Simulation summary

Task: estimate the DFT-r2SCAN result for Bi substituting for Te in Sr2OTe in P4/nmm (1 in 8).
Answer: unit-cell edge length a 4.804 Å, c-axis lattice parameter 9.502 Å, avg. dopant–NN distance (14 neighbors) 3.704 Å and volumetric strain based on volume per atom 0.591 %

Task: estimate the DFT-r2SCAN result for an Al atom occupying a Zn lattice site in anti-bixbyite zinc nitride (1 of 24 replaced).
Answer: unit-cell edge length a 9.724 Å, avg. dopant–NN distance (4 neighbors) 1.922 Å and volumetric strain based on volume per atom 0.259 %

Task: estimate the r2SCAN+rVV10 result for triclinic Pt4SSe6Te in No. 1.
Answer: unit-cell edge length a 3.748 Å, b lattice parameter 6.490 Å and c-axis lattice parameter 11.16 Å

Q: What does DFT-r2SCAN give for a S atom occupying a Se lattice site (next to 2 Hf and 1 Te) in a sheet of HfTeSe4 (1 of 24 replaced)?
A: The unit-cell edge length a is 3.847 Å, the b lattice parameter is 6.814 Å, the thickness d from the bottommost to the topmost atom is 3.199 Å, the avg. dopant–NN distance (3 neighbors) is 2.605 Å and the relative variation of the area per atom is -0.274 %.

Task: estimate the DFT-PBEsol result for a P atom occupying a S lattice site (next to 4 Sn and 2 Sr) in orthorhombic SrSnS2 in No. 26 (1 of 16 replaced).
Answer: unit-cell edge length a 4.119 Å, b lattice parameter 4.187 Å, c-axis lattice parameter 11.85 Å, avg. dopant–NN distance (6 neighbors) 2.870 Å and volumetric strain based on volume per atom -0.306 %

Q: What does DFT-r2SCAN give for P substituting for S (site 3 of 6) in Hg2Zn2S3Te in Pm (1 in 12)?
A: The unit-cell edge length a is 7.138 Å, the b lattice parameter is 4.026 Å, the c-axis lattice parameter is 13.68 Å, the avg. dopant–NN distance (4 neighbors) is 2.405 Å and the volumetric strain based on volume per atom is -0.905 %.

Task: estimate the DFT-r2SCAN result for tetragonal Ti8GaC4 in No. 87.
Answer: unit-cell edge length a 10.55 Å and c-axis lattice parameter 3.111 Å

Q: What does DFT-PBEsol give for a Mn atom occupying a Ni lattice site in tetragonal Pd3Ni in No. 139 (1 of 8 replaced)?
A: The unit-cell edge length a is 3.797 Å, the c-axis lattice parameter is 7.622 Å, the avg. dopant–NN distance (12 neighbors) is 2.696 Å and the volumetric strain based on volume per atom is 0.548 %.

Q: What does DFT-PBEsol give for a thin film exposing the (100) face of TiNi2Al5 (approximately 8 Å thick, indexed in the unit cell of the ordered structure)?
A: The unit-cell edge length a is 3.910 Å, the b lattice parameter is 14.25 Å, the average nearest-neighbor distance is 2.463 Å and the thickness d from the bottommost to the topmost atom is 6.063 Å.

Task: estimate the DFT-r2SCAN result for Ag3InGa3 in P63/mmc.
Answer: unit-cell edge length a 8.138 Å, c-axis lattice parameter 4.785 Å, calculated density 7.836 g/cm³, average nearest-neighbor distance 2.723 Å and minimum distance between any two atoms 2.690 Å

Task: estimate the DFT-r2SCAN result for orthorhombic Ca2NiZn7 in No. 21.
Answer: unit-cell edge length a 5.734 Å, b lattice parameter 5.770 Å and c-axis lattice parameter 10.78 Å

Q: What does DFT-r2SCAN give for rhombohedral BaRhCu2 in No. 166?
A: The unit-cell edge length a is 4.300 Å, the c-axis lattice parameter is 16.16 Å, the calculated density is 7.069 g/cm³, the average nearest-neighbor distance is 2.627 Å and the minimum distance between any two atoms is 2.502 Å.

Task: estimate the DFT-r2SCAN result for a 2D form of WSSe.
Answer: unit-cell edge length a 3.247 Å, b lattice parameter 5.618 Å and thickness d from the bottommost to the topmost atom 3.357 Å

Q: What does DFT-PBEsol give for tetragonal Fe4Co2PtNi in No. 123?
A: The unit-cell edge length a is 5.133 Å and the c-axis lattice parameter is 3.494 Å.

Task: estimate the DFT-r2SCAN result for Ag2Al3 in R-3m.
Answer: unit-cell edge length a 2.944 Å and c-axis lattice parameter 32.70 Å

Task: estimate the DFT-r2SCAN result for Zr substituting for Ti in Ti2SnO6 in P-31m (1 in 6).
Answer: unit-cell edge length a 5.073 Å, c-axis lattice parameter 4.450 Å, avg. dopant–NN distance (6 neighbors) 2.065 Å and volumetric strain based on volume per atom 2.464 %

Q: What does r2SCAN+D3(BJ) give for a Ge atom occupying a Bi lattice site (site 3 of 4) in monoclinic ScBi4SbTe9 in No. 8 (1 of 12 replaced)?
A: The unit-cell edge length a is 20.90 Å, the b lattice parameter is 4.292 Å, the c-axis lattice parameter is 14.40 Å, the avg. dopant–NN distance (6 neighbors) is 3.053 Å and the volumetric strain based on volume per atom is -1.602 %.

Task: estimate the DFT-r2SCAN result for trigonal Cd8Se5Te3 in No. 156.
Answer: unit-cell edge length a 4.452 Å and c-axis lattice parameter 29.06 Å

Task: estimate the DFT-PBEsol result for TbNi2Ge2 in I4/mmm.
Answer: unit-cell edge length a 4.018 Å, c-axis lattice parameter 9.666 Å, calculated density 8.971 g/cm³, average nearest-neighbor distance 2.482 Å and minimum distance between any two atoms 2.327 Å
As measured, it has a = 4.044, c = 9.782 Å (CeAl2Ga2 type).

Task: estimate the DFT-PBEsol result for a Cu atom occupying an Ag lattice site in orthorhombic K3Ag2F7 in No. 68 (1 of 4 replaced).
Answer: unit-cell edge length a 5.984 Å, b lattice parameter 21.57 Å, c-axis lattice parameter 5.982 Å, avg. dopant–NN distance (6 neighbors) 1.957 Å and volumetric strain based on volume per atom -4.164 %

Q: What does DFT-r2SCAN give for trigonal Rb3NaW2O8 in No. 164?
A: The unit-cell edge length a is 6.148 Å and the c-axis lattice parameter is 7.903 Å.

Task: estimate the DFT-PBEsol result for TiNiGe2 in P4/nmm.
Answer: unit-cell edge length a 3.678 Å, c-axis lattice parameter 8.388 Å, calculated density 7.372 g/cm³, average nearest-neighbor distance 2.505 Å and minimum distance between any two atoms 2.370 Å

Task: estimate the DFT-r2SCAN result for Hf substituting for Sc (12-fold site) in Sc5Pd2Au in I4/mcm (1 in 20).
Answer: unit-cell edge length a 7.256 Å, c-axis lattice parameter 12.25 Å, avg. dopant–NN distance (12 neighbors) 3.130 Å and volumetric strain based on volume per atom -0.244 %

Q: What does DFT-r2SCAN give for orthorhombic Ir29PtAl6 in No. 65?
A: The unit-cell edge length a is 11.53 Å, the b lattice parameter is 11.61 Å and the c-axis lattice parameter is 7.615 Å.